When In3GaSe3S [P3m1] (-2.4% biaxial strain in the (0001) plane) is calculated with PBE+D3(BJ), the average volume per atom is 26.2 Å3/atom.